{"compound": "Na2Ca2(CO3)3", "space_group": "Amm2", "method": "r2SCAN meta-GGA", "maximum thickness-shear electromechanical coupling coefficient k² [%]": 0.6, "maximum e31,f of a clamped film [C/m²]": 0.18, "maximum harvesting FOM (e31,f)²/(ε_0ε_r) [GPa]": 0.55}
{"compound": "Zn2InSbO6", "space_group": "R3", "method": "r2SCAN meta-GGA", "maximum thickness-shear electromechanical coupling coefficient k² [%]": 3.0, "maximum e31,f of a clamped film [C/m²]": 0.66, "maximum harvesting FOM (e31,f)²/(ε_0ε_r) [GPa]": 2.8}
{"compound": "ZnBeS2", "space_group": "I-42d", "method": "r2SCAN meta-GGA", "maximum thickness-shear electromechanical coupling coefficient k² [%]": 0.0, "maximum e31,f of a clamped film [C/m²]": 0.03, "maximum harvesting FOM (e31,f)²/(ε_0ε_r) [GPa]": 0}
{"compound": "Bi14Mo5O36", "space_group": "C2", "method": "r2SCAN meta-GGA", "maximum thickness-shear electromechanical coupling coefficient k² [%]": 0.9, "maximum e31,f of a clamped film [C/m²]": 0.52, "maximum harvesting FOM (e31,f)²/(ε_0ε_r) [GPa]": 0.88}
{"compound": "Zn2BeO3", "space_group": "Imm2", "method": "r2SCAN meta-GGA", "maximum thickness-shear electromechanical coupling coefficient k² [%]": 7.8, "maximum e31,f of a clamped film [C/m²]": 0.82, "maximum harvesting FOM (e31,f)²/(ε_0ε_r) [GPa]": 9.0}
{"compound": "FeGa2S4", "space_group": "I-42m", "method": "r2SCAN and HSE06", "maximum thickness-shear electromechanical coupling coefficient k² [%]": 0.1, "maximum e31,f of a clamped film [C/m²]": 0.07, "maximum harvesting FOM (e31,f)²/(ε_0ε_r) [GPa]": 0.08}
{"compound": "orthorhombic BaNb2O6", "space_group": "C222_1", "method": "r2SCAN meta-GGA", "maximum thickness-shear electromechanical coupling coefficient k² [%]": 0.1, "maximum e31,f of a clamped film [C/m²]": 0.23, "maximum harvesting FOM (e31,f)²/(ε_0ε_r) [GPa]": 0.2}
{"compound": "LaYO2(O2)", "space_group": "Cm", "method": "r2SCAN meta-GGA", "maximum thickness-shear electromechanical coupling coefficient k² [%]": 0.9, "maximum e31,f of a clamped film [C/m²]": 0.42, "maximum harvesting FOM (e31,f)²/(ε_0ε_r) [GPa]": 1.3}
{"compound": "TiO(IO3)2", "space_group": "Cmc2_1", "method": "r2SCAN+rVV10 and r2SCAN", "maximum thickness-shear electromechanical coupling coefficient k² [%]": 2.0, "maximum e31,f of a clamped film [C/m²]": 0.54, "maximum harvesting FOM (e31,f)²/(ε_0ε_r) [GPa]": 2.4}
{"compound": "tetragonal chalcocite (Cu2S)", "method": "r2SCAN meta-GGA", "maximum thickness-shear electromechanical coupling coefficient k² [%]": 0.0, "maximum e31,f of a clamped film [C/m²]": 0.07, "maximum harvesting FOM (e31,f)²/(ε_0ε_r) [GPa]": 0.05}
{"compound": "MnSn4Te5", "space_group": "I4", "method": "r2SCAN+U+rVV10", "maximum thickness-shear electromechanical coupling coefficient k² [%]": 0.0, "maximum e31,f of a clamped film [C/m²]": 0.00, "maximum harvesting FOM (e31,f)²/(ε_0ε_r) [GPa]": 0}
{"compound": "Zr2RuPdSb2", "space_group": "I-42d", "method": "r2SCAN meta-GGA", "maximum thickness-shear electromechanical coupling coefficient k² [%]": 1.2, "maximum e31,f of a clamped film [C/m²]": 0.51, "maximum harvesting FOM (e31,f)²/(ε_0ε_r) [GPa]": 1.2}
{"compound": "NiIn2SnO6", "space_group": "R3", "method": "r2SCAN+U and HSE06", "maximum thickness-shear electromechanical coupling coefficient k² [%]": 1.4, "maximum e31,f of a clamped film [C/m²]": 0.39, "maximum harvesting FOM (e31,f)²/(ε_0ε_r) [GPa]": 1.6}
{"compound": "Cd5SeS4", "space_group": "R3m", "method": "r2SCAN+rVV10 and r2SCAN", "maximum thickness-shear electromechanical coupling coefficient k² [%]": 4.9, "maximum e31,f of a clamped film [C/m²]": 0.36, "maximum harvesting FOM (e31,f)²/(ε_0ε_r) [GPa]": 1.6}
{"compound": "TaRuAs", "space_group": "F-43m", "method": "r2SCAN meta-GGA", "maximum thickness-shear electromechanical coupling coefficient k² [%]": 0.7, "maximum e31,f of a clamped film [C/m²]": 0.46, "maximum harvesting FOM (e31,f)²/(ε_0ε_r) [GPa]": 0.82}
{"compound": "Ga4SnSb2Se", "space_group": "I-42m", "method": "r2SCAN+rVV10 and r2SCAN", "maximum thickness-shear electromechanical coupling coefficient k² [%]": 2.2, "maximum e31,f of a clamped film [C/m²]": 0.37, "maximum harvesting FOM (e31,f)²/(ε_0ε_r) [GPa]": 0.9}
{"compound": "CuCr4VSe8", "space_group": "F-43m", "method": "r2SCAN and HSE06", "maximum thickness-shear electromechanical coupling coefficient k² [%]": 0.1, "maximum e31,f of a clamped film [C/m²]": 0.10, "maximum harvesting FOM (e31,f)²/(ε_0ε_r) [GPa]": 0.07}
{"compound": "MgMnO(PO4)", "space_group": "Cc", "method": "r2SCAN+U and HSE06", "maximum thickness-shear electromechanical coupling coefficient k² [%]": 2.6, "maximum e31,f of a clamped film [C/m²]": 0.75, "maximum harvesting FOM (e31,f)²/(ε_0ε_r) [GPa]": 5.9}
{"compound": "Al2SnTe", "space_group": "I-42d", "method": "r2SCAN+rVV10 and r2SCAN", "maximum thickness-shear electromechanical coupling coefficient k² [%]": 1.1, "maximum e31,f of a clamped film [C/m²]": 0.21, "maximum harvesting FOM (e31,f)²/(ε_0ε_r) [GPa]": 0.4}
{"compound": "high-temperature BaSiO3", "method": "r2SCAN meta-GGA", "maximum thickness-shear electromechanical coupling coefficient k² [%]": 1.0, "maximum e31,f of a clamped film [C/m²]": 0.35, "maximum harvesting FOM (e31,f)²/(ε_0ε_r) [GPa]": 0.9}
{"compound": "Mg3TeSe2", "space_group": "Cc", "method": "r2SCAN+rVV10 and r2SCAN", "maximum thickness-shear electromechanical coupling coefficient k² [%]": 3.2, "maximum e31,f of a clamped film [C/m²]": 0.22, "maximum harvesting FOM (e31,f)²/(ε_0ε_r) [GPa]": 0.8}
{"compound": "In2Te3", "space_group": "Cc", "method": "r2SCAN+rVV10 and r2SCAN", "maximum thickness-shear electromechanical coupling coefficient k² [%]": 2.2, "maximum e31,f of a clamped film [C/m²]": 0.27, "maximum harvesting FOM (e31,f)²/(ε_0ε_r) [GPa]": 0.59}
{"compound": "MgMn3CrO8", "space_group": "Cm", "method": "r2SCAN+U and HSE06", "maximum thickness-shear electromechanical coupling coefficient k² [%]": 0.5, "maximum e31,f of a clamped film [C/m²]": 0.29, "maximum harvesting FOM (e31,f)²/(ε_0ε_r) [GPa]": 1.0}
{"compound": "GeO", "space_group": "Pmn2_1", "method": "r2SCAN+rVV10 and r2SCAN", "maximum thickness-shear electromechanical coupling coefficient k² [%]": 5.4, "maximum e31,f of a clamped film [C/m²]": 0.76, "maximum harvesting FOM (e31,f)²/(ε_0ε_r) [GPa]": 5.1}
{"compound": "Nb2Si2O8(SO4)", "space_group": "Cc", "method": "r2SCAN meta-GGA", "maximum thickness-shear electromechanical coupling coefficient k² [%]": 1.2, "maximum e31,f of a clamped film [C/m²]": 0.21, "maximum harvesting FOM (e31,f)²/(ε_0ε_r) [GPa]": 0.54}
{"compound": "chalcopyrite AgAlS2", "method": "r2SCAN meta-GGA", "maximum thickness-shear electromechanical coupling coefficient k² [%]": 6.3, "maximum e31,f of a clamped film [C/m²]": 0.37, "maximum harvesting FOM (e31,f)²/(ε_0ε_r) [GPa]": 2.0}
{"compound": "Zn3MnS4", "space_group": "P3m1", "method": "r2SCAN and HSE06", "maximum thickness-shear electromechanical coupling coefficient k² [%]": 0.8, "maximum e31,f of a clamped film [C/m²]": 0.20, "maximum harvesting FOM (e31,f)²/(ε_0ε_r) [GPa]": 0.58}
{"compound": "beta-BaP2O6", "method": "r2SCAN meta-GGA", "maximum thickness-shear electromechanical coupling coefficient k² [%]": 0.3, "maximum e31,f of a clamped film [C/m²]": 0.12, "maximum harvesting FOM (e31,f)²/(ε_0ε_r) [GPa]": 0.2}
{"compound": "Y4C3", "space_group": "I-43d", "method": "r2SCAN meta-GGA", "maximum thickness-shear electromechanical coupling coefficient k² [%]": 30.3, "maximum e31,f of a clamped film [C/m²]": 3.72, "maximum harvesting FOM (e31,f)²/(ε_0ε_r) [GPa]": 16.4}
{"compound": "Bi12TiO20", "space_group": "I23", "method": "r2SCAN meta-GGA", "maximum thickness-shear electromechanical coupling coefficient k² [%]": 15.2, "maximum e31,f of a clamped film [C/m²]": 1.75, "maximum harvesting FOM (e31,f)²/(ε_0ε_r) [GPa]": 7.7}
{"compound": "paratellurite (TeO2)", "method": "r2SCAN meta-GGA", "maximum thickness-shear electromechanical coupling coefficient k² [%]": 0.7, "maximum e31,f of a clamped film [C/m²]": 0.29, "maximum harvesting FOM (e31,f)²/(ε_0ε_r) [GPa]": 0.5}
{"compound": "NaSrAs", "space_group": "P-62m", "method": "r2SCAN+rVV10 and r2SCAN", "maximum thickness-shear electromechanical coupling coefficient k² [%]": 0.3, "maximum e31,f of a clamped film [C/m²]": 0.12, "maximum harvesting FOM (e31,f)²/(ε_0ε_r) [GPa]": 0.11}